Q: What does RPBE give for diffusion of Ti along the fcc Al Σ5 (210)[001] symmetric tilt GB (remark: the same calculation in r2SCAN missed its lab check)?
A: The E_seg relative to the most stable bulk Al site (negative = bound) is -0.11 eV.